| Crystal | Case | Method | Remark | E_m of the substitutional Cl–Mo vacancy pair along [-111] [eV] | Diffusion barrier of the Cl interstitial or interstitialcy along [-111] [eV] | Diffusion barrier of the Cl interstitial or interstitialcy along [1-12] [eV] |
|---|---|---|---|---|---|---|
| Cl diffusion along the coincidence interface of Mo(110) with Si-terminated 3C-SiC(111) | matched at 6:5 surface cells, rotated by 19.5°, SiC strained by 2.3% and 0.2% | RPBE | the same calculation in r2SCAN missed its lab check; an idealized interface | 2.47 | 1.38 | 1.82 |